| Compound | Symmetry | Method | ρλ product along the least favorable axis [×10⁻¹⁶ Ω m²] |
|---|---|---|---|
| La2PdPt4Si3 | P-4m2 | r²SCAN | 36.2 |